Computed values

Compound	Space group	Functional	Remark	E_f [eV atom⁻¹]
Si₂TaTi	R-3m, no. 166	r²SCAN	doubtful: it includes the strain energy of another functional's geometry	-0.28